DFT results

compound, symmetry, case, functional, remark, volume [Å3/atom]
WMo, Cmmm, under uniaxial strain of -0.8% in the [001] direction, DFT (PBE), -, 15.9
AuReO4, I41/a, -, DFT (PBEsol), doubtful: it relaxed to a cell whose proportions differ from the given one's by over 8%, 13.6